DFT results

formula	space group	system	theory	calculated lowest direct bandgap [eV]
orthorhombic ordered Ge0.0625Si0.9375	Amm2	+1.5% biaxial strain in the (010) plane, other dimensions held	PBE0@PBE	1.835